Computed values

[binary-encounter-Bethe (BEB) theory on Hartree-Fock orbitals with an ωB97M-V threshold] gaseous GeCl3(OMe), name: trichloro(methoxy)germane (remark: not checked against measurements): electron-impact total ionization cross section (TICS) at 12 eV = 0.0816 Å²
[RPBE//rev-vdW-DF2] H transfer to the surface (SiH3N(CH3)2* → SiH2N(CH3)2* + H*) on the Si-terminated (112) slab of tetragonal WSi2 with a preadsorbed Cl layer of 8.0 atoms nm⁻², surface cell area 1.24 nm² (remark: the layer has a lower arrangement that the search missed; the surface itself rearranges; may include a further rebuilding of the surface): transition-state level on the energy profile, with the gas-phase reactant as zero = 2.57 eV
[optB88-vdW//rev-vdW-DF2] the reaction MoO2I2* + H* → MoO2I* + HI* on Mo(111) (remark: the same calculation in rev-vdW-DF2 missed its lab check; a bond is so stretched that an adsorbate may be little more than its pieces; no saddle, and the path may rise further; the top lies below the separated reactants or products): energy barrier of the proposed pathway from the isolated adsorbed reactants = 2.24 eV
[HSE06 ΔSCF on r2SCAN+rVV10 geometries] hydroxylated m-ZrO2(-111) at a bridging OH coverage of 4.5 nm⁻², N atom (bonded to 2 C and Hf; one of 2 alike) of intact adsorbed Hf(NEtMe)4, adsorbed at an areal density of 0.75/nm² (remark: not checked against measurements; at best metastable, as a reacted form is lower; a bond of the surface opens): N 1s core-level shift relative to N bonded to 2 C and one Hf in gas-phase Hf(NEtMe)4 = -0.98 eV
[DFT-HSE06] O vacancy with added 2 F near the interface of SiO2 on Si(001) (model 2), 1.4 Å deep in a-SiO2, measured from interface 1 (remark: one site in one model): total spin magnetic moment (q = 0) = 0.00 μB
[r2SCAN+rVV10] β-ZrF4(100) with one added ZrF4 unit, reaction Zr(THF)* + 4 F* → ZrF4(THF)(g) at the added Zr atom (originally bonded to 6 F), 1.54 nm² cell (remark: not checked against measurements): ΔE_des of the etch product = 2.54 eV
[rev-vdW-DF2//r2SCAN+rVV10] rhodium (100) surface, bare before adsorption, with 10.5 × 10¹⁴ Br atoms/cm² adsorbed, reaction HBr(g) → Br(surface) + 1/2 H2(g), 1.15 nm² surface cell (remark: r2SCAN+rVV10 missed its lab check; a rebuilt layer, which a real surface needn't reach; r2SCAN+rVV10's magnetism here may be an artefact): avg. reaction energy, zero to current coverage = -1.11 eV
[HSE06 ΔSCF on r2SCAN+rVV10 geometries] hydroxylated h-La2O3(0001) with 10.0 OH nm⁻², C atom (bonded to O and 2 C) of intact adsorbed hexafluoroacetylacetone (enol), adsorbed at an areal density of 0.83/nm² (remark: not checked against measurements; one of several forms of this termination; the surface is metastable, as it has a lower form; a bond of the surface opens; a little less sure, as it converged slowly): ΔEB(C 1s) vs. C bonded to O and 2 C in Hhfac(g) (heavy-neighbor distances 1.31, 1.36 and 1.52 Å) = -4.01 eV
[HSE06 on r2SCAN geometries] amorphous In-Zn oxide (In:Zn = 1:3), Zn atom (neighbours O at 1.96, 2.08, 2.09 and 2.22 Å; H at 1.88 Å; nearest metal Zn at 2.96 Å; 1.88 Å from the defect) at an O vacancy holding one H (charge +1; as H on metal; the missing O was bonded to 4 Zn; nearest metals Zn at 1.9 Å, Zn at 2.0 Å, Zn at 2.0 Å, Zn at 3.0 Å and Zn at 3.5 Å) (remark: such values missed their lab check; a learned potential made the glass): ⁶⁷Zn quadrupole coupling constant (C_Q) = 13.3 MHz, ηQ = 0.74
[DFT-r2SCAN] amorphous In-Zn oxide (In:Zn = 2:1), In atom (bonded to 5 O; 3.92 Å from the defect) at an O vacancy (charge 0; the missing O was bonded to 4 In; nearest metals In at 2.0 Å, In at 2.0 Å, In at 2.5 Å, In at 2.6 Å and In at 3.3 Å) (remark: such values missed their lab check, which had only other elements; a learned potential made the glass; it may ionize in a larger cell; includes a lasting rearrangement of the glass): quadrupole coupling constant C_Q of ¹¹⁵In = -230 MHz, ηQ = 0.28
[HSE06-D3(BJ) on r2SCAN+rVV10 geometries] GaSe-like InS monolayer supported on a polar α-In2Se3-like In2S3 monolayer, 1×1 on 1×1 cells, the polar layer strained to fit, as the polar layer's dipole switches from away from GaSe-type InS to toward it (remark: not checked against measurements): ΔE per unit area = 0.74 meV/Å², change in the vacuum electrostatic potential offset V_top − V_bottom = 3.359 V
[DFT-PBEsol] 5-atom Bi nucleus on a substrate-free MoS2 monolayer with one S vacancy for every 16 top S sites, lowest-energy geometry found, no chemical reaction with the support (remark: the same calculation in r2SCAN+rVV10 missed its lab check; each separated part has a vacancy of its own): −E_form per atom of the adsorbed cluster, relative to isolated adatoms (positive = stable) = -0.69 eV, energy to remove one atom from the cluster as an isolated adatom = -0.55 eV, dissociation energy into adsorbed 3-atom and 2-atom clusters = 1.37 eV
[RPBE on rescaled rev-vdW-DF2 geometries] F diffusion into the Co/Si-terminated CoSi(100) surface, 1.3 F nm⁻², initial state: lowest-energy site ≤ 2.15 Å deep, final state: lowest-energy site 2.15–4.3 Å deep (remark: not checked against measurements; the saddle leads to a state with a displaced host atom; not the effective barrier, as the route passes a lower minimum that would trap the atom): transition-state energy relative to the initial state, excluding zero-point energy = 0.66 eV
[transition-state theory with Eckart tunneling on PBE0-D3(BJ)//ωB97X-D3(BJ)] the gas-phase ligand exchange Ir(Me-amd)(CO)2 + Si2H6 → IrH(CO)2 + CH3NC(CH3)N(CH3)SiH2SiH3, Me-amd: N,N'-dimethylacetamidinate (remark: not checked against measurements): common logarithm of the high-pressure limiting rate coefficient in cm³ molecule⁻¹ s⁻¹ at 100 °C = -25.4, common logarithm of the high-pressure limiting rate coefficient in cm³ molecule⁻¹ s⁻¹ at 200 °C = -21.7, common logarithm of the high-pressure limiting rate coefficient in cm³ molecule⁻¹ s⁻¹ at 300 °C = -20.0, common logarithm of the high-pressure limiting rate coefficient in cm³ molecule⁻¹ s⁻¹ at 400 °C = -19.3
[B3LYP-D4/C-PCM] intermediate in the aqueous oxidation of the Ge-Si bond of GeH2(SiH3)-SiH3 (a cluster model of SiGe) by H2O2, 2 further explicit waters, etchant at 1 mol/L, multistep oxidation; at this point: with the bond whole: interatomic distance r(Ge-Si) for the bond to the departing group = 2.417 Å
[r2SCAN on HSE06 geometries] AlN (aluminum nitride), S_{N}-V_{Al} associate, charge -1, spin 1/2, about C1 symmetry, nucleus: Al with 4 N at 1.87 to 1.90 Å, 1.87 Å from the atom with the most spin: ²⁷Al CQ = 3.77 MHz, Voronoi spin population of the atom = -0.001 electrons
[rev-vdW-DF2//r2SCAN+rVV10] (2×1) Si(100) with one fluorine atom chemisorbed on each atom of the surface dimers, etch step (*Ge)2(*GeF)SiF + F2(g) → (*Ge)(*GeF)SiF2 + *GeF (F2 breaking the Si-Ge back bond; Ge in place of three of the site's Si neighbours), 1.18 nm² surface cell (remark: not checked against measurements): ΔE (separated reactants → product) = -6.22 eV
[DFT-r2SCAN] In-Ga-Zn oxide (amorphous, 1:4:1 metal atomic ratio), Ga atom (bonded to 5 O; 3.23 Å from the defect) at interstitial H (charge +1; as a hydroxyl; nearest metals Zn at 2.4 Å, In at 2.7 Å, In at 2.8 Å, Zn at 2.9 Å and Ga at 3.2 Å) (remark: not checked against measurements; a learned potential made the glass; without the cell's charged background, about 0.2 eV higher per unit of positive charge; with the core hole its sign may differ): Ga 1s XPS binding energy shift (initial-state approximation) referenced to the mean of all Ga sites in the defect-free film = -0.07 eV, Ga 1s binding energy shift in the initial-state approximation, relative to the same atom without the defect = 0.13 eV
[DFT-PBEsol] polar o-Hf0.5Zr0.5O2 co-doped on the cation sublattice with La (6.25%) and P (6.25%), zero stress, single Hf14Zr14La2P2O64 SQS, lowest-energy unconstrained switching path found, 32 f.u. reversed (remark: not checked against measurements; the polar phase is strongly distorted; a more distorted form of the stress-free polar phase is lower; the path passes a structure below both polar states; its saddle is one of uniform reversal): energy barrier for polarization reversal = 4.4 meV per formula unit
[DD-r2SCAN] HfZrO4 (hafnium zirconium oxide) [Pc], Y_{Zr}-V_{O} associate, O site, 1 Hf + 2 Zr neighbours at a mean 2.11 Å, net moment 0 μB at charge -1 and 1 μB at charge -2, metastable form at charge -1 (remark: one charge is never the lowest (negative U); the pair isn't bound at some charges): E(−/2−) - E_VBM = 5.72 eV, E_CBM - E(−/2−) = 0.61 eV
[DFT-r2SCAN] vacant O site near the interface between SiO2 and relaxed Si0.25Ge0.75(001), 2-coordinated site (all Si) in amorphous SiO2, 3.1 Å away from interface 1 (remark: one site in one model; not converged with the cell's size; the same calculation in HSE06 missed its lab check): Hubbard U of the defect level, U_eff, with q = +1 as the middle charge state = -1.80 eV
[TASK on r2SCAN geometries] GaP (F-43m) with Cd on 3.12% of the Ga sites (7.7×10²⁰ cm⁻³), periodic array of neutral dopants, at the undoped r2SCAN lattice, no spin-orbit coupling (remark: not checked against measurements): shift of the valence band maximum on doping, referenced to the host atomic cores = 0.140 eV, retained spectral weight at the valence band maximum (VBM) = 91 %, percentage contribution of cadmium to the valence band maximum (VBM) = 3.6 %, CBM shift upon doping, with host-core alignment = 0.064 eV, Bloch character retained by the conduction band edge = 97 %, fraction of the conduction band edge state on cadmium = 0.8 %
[r2SCAN-D4/SMD//B3LYP-D4] aqueous-phase scission of the germanium–oxygen bond in GeH(SiH3)2-OH (a molecular model for SiGe) by HF, explicit solvation by 3 further H2O, 1 mol dm⁻³ etchant, direct mechanism involving no adduct, as an alternative to the lowest route found (remark: this method missed its lab check): free energy of activation ΔG_act (25 °C, max. rise from reactants or any prior minimum) = 55.3 kJ mol⁻¹
[DFT-r2SCAN] Na and In co-doped wurtzite ZnO (8.33% and 8.33% of cation sites, respectively), zero stress, single Zn40Na4In4O48 SQS, lowest-energy unconstrained switching path found, 48 f.u. reversed (remark: not checked against measurements): energy barrier for polarization reversal = 51.7 meV per formula unit
[ωB97M-V//r2SCAN+rVV10] HfF4(100), reaction Hf* + 4 F* + NH3(g) → Hf vacancy + HfF3(NH2)(g) + HF(g) at a top Hf atom (originally bonded to 6 F), 1.52 nm² surface cell (remark: r2SCAN+rVV10 missed its lab check on which materials etch): net reaction energy per atom removed = 4.82 eV
[r2SCAN+rVV10] amorphous phase of GeSe2, one Ne atom, bottleneck of one cell, d(center–nearest atom) = 2.06 Å in the unperturbed host, guest–host d_min = 2.75 Å for Ne···Se (remark: a learned potential made the glass; the top is approximate, as no saddle converged): jump distance = 7.7 Å, maximum net displacement of a glass atom in the jump over the barrier = 0.6 Å, activation energy for that single hop out of the shallower well (coarser computational settings) = 0.12 eV, activation energy for that single hop out of the deeper well (coarser computational settings) = 0.53 eV
[r2SCAN+rVV10] wurtzite AlN with 8.33% Ti on the cation sublattice and 8.33% C on the anion sublattice, zero stress, single Al44Ti4C4N44 SQS, lowest-energy unconstrained switching path found, 48 f.u. reversed: volume per cation site (TS) = 21.57 Å3, c/a (TS) = 1.593, calculated E_gap (at the transition state) = 2.8 eV
[DFT-r2SCAN] Ir [Fm-3m], cleavage along a (111) plane doped with Sc at Ir sites, scandium sheet concentration 3.91/nm², equivalent to 1 in every 4 primitive planar cells, neutral supercell, split at an interlayer distance of 2.22 Å (remark: not checked against measurements): relaxed cleavage energy (sum over both faces) = 4.86 J/m²
[r2SCAN+rVV10] amorphous SiO2 with a surface OH density of 4.1 nm⁻², band of the antisymmetric Si-O stretch of O bonded to two Si (one mode per cell) at the reacting site after the step O-H* + SiMe3(OEt) → O-SiMe2(OEt)* + CH4, cell area 1.5 nm² (remark: not checked against measurements; one small patch, and a learned potential made the glass; the product may have lower forms): IR intensity per cell with the field normal to the surface = 290 km/mol
[DFT-r2SCAN] diamond (C), migration of the N_{C}–V_{C} pair, path: the lowest for long-range travel, charge -1 (remark: a change of spin could lower the barrier; a rival form or path lies close; this method missed its lab check): pressure derivative of the migration barrier, dE_m/dP = 0.5 Å3, strain derivative of the migration barrier for biaxial strain in the (001) plane (tensile positive), minimum over orientations = -193 meV/%, strain derivative of the migration barrier for biaxial strain in the (001) plane (tensile positive), maximum over orientations = 60 meV/%, min. dE_m/dε over orientations (uniaxial stress ∥ [110], tensile ε > 0) = -349 meV/%, (∂Em/∂ε)_max over orientations, uniaxial stress along [110], tension positive = 158 meV/%
[rev-vdW-DF2//r2SCAN+rVV10] Ge(110), with one F on each top Ge atom, etch step F(g) → F (on its neighbour Ge), with the surface's Ge-Ge parted (the first reaction of F• near the Ge-Ge chain bond of (*Ge)(*GeF)2GeF), 1.36 nm² cell (remark: not checked against measurements): ΔE_rxn (separated reactants → product) = -3.26 eV
[a mean-field microkinetic model on r2SCAN+rVV10//rev-vdW-DF2 (worse than guessing on published processes)] thermal atomic layer deposition of platinum on Pt(111) from platinum acetylacetonate (Pt(acac)2) and Al(CH3)3, doses: 10 Pa for 2 s then 100 Pa for 10 s, with 5 s purges, acac: acetylacetonate (remark: this model missed its lab check; the model has no sink for the precursor's carbon, so any that stays limits growth; saturation is unsure, as dense layers rebuild the surface; no growth of Pt, with solid C favoured; that may be false, as this functional puts deposition too far uphill): net areal density of Pt atoms added per cycle at 100 °C = 0.00 atoms/nm²